Calculated properties

We ran r²SCAN on the largely disordered Zr<sub>3</sub>Ni/amorphous ZrO<sub>2</sub> interface, with 7 O/nm² at the interface (remark: a learned potential made the glass) and found that its workfunction of the detached gate metal is 3.468 eV.
We ran r2SCAN+rVV10 with HSE06 band edges on orthorhombic SnWO<sub>4</sub> (010) on rhombohedral MgTiO<sub>3</sub> (01-12) and found that its valence band lineup (SnWO<sub>4</sub> measured from MgTiO<sub>3</sub>) is 2.59 eV and its conduction band lineup (SnWO<sub>4</sub> measured from MgTiO<sub>3</sub>) is -0.90 eV.
When tetragonal PdSe (001) on tetragonal CdGeAs<sub>2</sub> (100) is calculated with r2SCAN+rVV10 with HSE06 band edges, the valence band lineup (PdSe measured from CdGeAs<sub>2</sub>) is -0.43 eV and the conduction band lineup (PdSe measured from CdGeAs<sub>2</sub>) is 0.03 eV.
We ran r²SCAN on a CaAu<sub>5</sub>/Si (111) Schottky junction and found that its interface energy is 0.16 J m-2.
We ran r²SCAN on the crystalline Pt<sub>3</sub>Mo/amorphous ZrO<sub>2</sub> interface, with 4.5 O/nm² at the interface (remark: a learned potential made the glass) and found that its workfunction of the detached gate metal is 6.135 eV and its unrelaxed work of separation is 3.025 J m-2.
When W (110) on PdSi (111) is calculated with r2SCAN+rVV10, the interface distance d<sub>int</sub> is 1.97 Å.
We ran r2SCAN with hybrid band edges on an amorphous Ga<sub>0.6</sub>Ge<sub>0.4</sub>O<sub>1.7</sub> gate dielectric on 4H-SiC (remark: a learned potential made the glass) and found that its hole barrier height is 3.233 eV.
When the 2D heterostructure phosphorene/MgAl<sub>2</sub>S<sub>4</sub> is calculated with r2SCAN+rVV10 with HSE06 band edges, the conduction band lineup (phosphorene measured from MgAl<sub>2</sub>S<sub>4</sub>) is -0.906 eV.
We ran r2SCAN+rVV10 on P-4m2 InGaP2(112) [zincblende (110)] on I-42d CdSnP2(110), fit 3 and found that its work of separation per unit interface area is 1.68 J m-2, its shortest interatomic distance across the interface is 2.36 Å and its interfacial dipole shift is 0.01 eV.
When monoclinic SrBi<sub>2</sub>O<sub>4</sub> (100) on tetragonal ZnSnAs<sub>2</sub> (110) is calculated with r2SCAN+rVV10 with HSE06 band edges, the valence band lineup (SrBi<sub>2</sub>O<sub>4</sub> measured from ZnSnAs<sub>2</sub>) is -2.43 eV and the conduction band lineup (SrBi<sub>2</sub>O<sub>4</sub> measured from ZnSnAs<sub>2</sub>) is 0.46 eV.
When ScSi on Si(111), with segregated Hf is calculated with r2SCAN with HSE06 band edges (remark: this method failed its lab check), the n-SBH is 0.42 eV and the p-SBH is 0.70 eV.
When P segregated at the SiO<sub>2</sub>/Si(110) interface on the Si site, abrupt interface model (1.59×10¹⁴ per cm²) is calculated with r²SCAN (remark: a nearly equal site gives another shift; energies inside the oxide are probably several eV too high; an idealized interface; this method failed its lab check), the E(O site, bulk SiO<sub>2</sub>) − E(main interface site) is 0.95 eV.
We ran r2SCAN+rVV10 on orthorhombic GeS (100) covered by tetragonal PdHg (110) (remark: this method failed a lab check: work of separation) and found that its work of separation per unit area is 1.17 J m-2.
We ran r2SCAN+rVV10 on orthorhombic Sr<sub>2</sub>In<sub>2</sub>O<sub>5</sub> (100) covered by tetragonal InGaP<sub>2</sub> (100) [zincblende (110)] and found that its shortest interatomic distance across the interface is 2.07 Å.
We ran r2SCAN+rVV10 with HSE06 band edges on tetragonal InPS<sub>4</sub> (100) on hexagonal InN (11-20) and found that its valence band lineup (InPS<sub>4</sub> measured from InN) is -0.18 eV and its conduction band lineup (InPS<sub>4</sub> measured from InN) is 2.60 eV.
We ran r2SCAN+rVV10 on cubic Mg<sub>2</sub>Si (111) covered by hexagonal MnAs (10-10) and found that its shortest interatomic distance across the interface is 2.52 Å and its interface dipole potential step ΔV is 1.90 eV.
We ran r2SCAN+rVV10 on Ni (001) on PtSi (111) and found that its interface distance d<sub>int</sub> is 1.70 Å.
When the crystalline Mo/amorphous Al<sub>2</sub>O<sub>3</sub> interface, with 4.5 O/nm² at the interface is calculated with r²SCAN (remark: a learned potential made the glass), the workfunction of the detached gate metal is 5.103 eV and the unrelaxed work of separation is 1.737 J m-2.
When a Ni<sub>3</sub>Si/Si (001) Schottky junction, with Zn segregated at the interface is calculated with r²SCAN, the interface energy is 0.77 J m-2.
When the Mn5Si3-type Ti<sub>5</sub>Si<sub>3</sub> (0001)/orthorhombic Ag<sub>3</sub>PS<sub>4</sub> (010) contact is calculated with r2SCAN+rVV10 with HSE06 band edges (remark: this method failed a lab check: a barrier's change between two metals on one substrate), the n-SBH is 0.99 eV and the p-SBH is 1.30 eV.
When cubic HfO<sub>2</sub> (110) on orthorhombic YF<sub>3</sub> (010) is calculated with r2SCAN+rVV10 with HSE06 band edges, the valence band lineup (HfO<sub>2</sub> measured from YF<sub>3</sub>) is 3.34 eV and the conduction band lineup (HfO<sub>2</sub> measured from YF<sub>3</sub>) is -1.55 eV.
When monolayer antimonene on W(110) is calculated with r2SCAN+rVV10, the unrelaxed work of separation W<sub>sep</sub> is 1.861 J m-2, the vertical distance between the monolayer and the surface is 2.525 Å, the contact work function is 4.961 eV and the change in E<sub>vac</sub> after adding the 2D layer is -0.559 eV.
When a HfNi<sub>2</sub>Si<sub>2</sub>/GaP (001) Schottky junction is calculated with r2SCAN with HSE06 band edges (remark: this method failed its lab check), the n-SBH is 1.24 eV and the p-SBH is 0.99 eV.
When the trigonal Co<sub>2</sub>AlSi<sub>2</sub> (01-11)/tetragonal Pb<sub>2</sub>ZrTiO<sub>6</sub> (110) [perovskite (100)] contact is calculated with r2SCAN+rVV10 with HSE06 band edges (remark: this method failed a lab check: a barrier's change between two metals on one substrate), the p-SBH is 2.94 eV.
When Co3Rh on amorphous SiO2 is calculated with r²SCAN (remark: a learned potential made the glass), the effective work function is 4.327 eV, the workfunction of the detached gate metal is 4.459 eV and the unrelaxed work of separation is 0.941 J m-2.
We ran r²SCAN on the crystalline MoNb/amorphous HfO<sub>2</sub> interface, with 2 O/nm² at the interface (remark: a learned potential made the glass; this method failed its lab check) and found that its effective work function is 3.962 eV.
We ran r2SCAN with HSE06 band edges on the crystalline MoW/amorphous Al<sub>2</sub>O<sub>3</sub> interface (remark: a learned potential made the glass; doubtful) and found that its p-SBH is 4.10 eV.
We ran r2SCAN+rVV10 with HSE06 band edges on the trigonal Ta<sub>2</sub>C (0001)/hexagonal SrP (10-10) contact (remark: this method failed a lab check: a barrier's change between two metals on one substrate) and found that its n-SBH is 0.20 eV and its p-SBH is 0.94 eV.
We ran r2SCAN+rVV10 on orthorhombic AlInN<sub>2</sub> (010) [wurtzite (10-10)] covered by hexagonal Ru (10-11) (remark: this method failed a lab check: work of separation) and found that its work of separation per unit area is 2.85 J m-2.
We ran r²SCAN on a Pt<sub>7</sub>Cu/β-Ga<sub>2</sub>O<sub>3</sub> (100) Schottky junction and found that its interface energy is 2.02 J m-2.
When t-HfO<sub>2</sub> (001) covered by cubic SrPd<sub>2</sub> (100) is calculated with r2SCAN+rVV10, the shortest interatomic distance across the interface is 2.27 Å and the interface dipole potential step ΔV is -0.65 eV.
When Au (110)/1L-WSSe (S side down) is calculated with r2SCAN+rVV10, the unrelaxed work of separation W<sub>sep</sub> is 0.749 J m-2, the vertical distance between the monolayer and the surface is 2.52 Å, the contact work function is 5.080 eV and the change in E<sub>vac</sub> after adding the 2D layer is -1.229 eV.